Formula, Space group, Functional, RI at 589 nm (48° from the c axis), Real part of the refractive index for E ∥ b at 589 nm, Refractive index n at 16° from [100] (λ = 589 nm)
In3TlS5, "C2/m, No. 12", r²SCAN shifted to the HSE06 gap, 2.80, 2.83, 2.87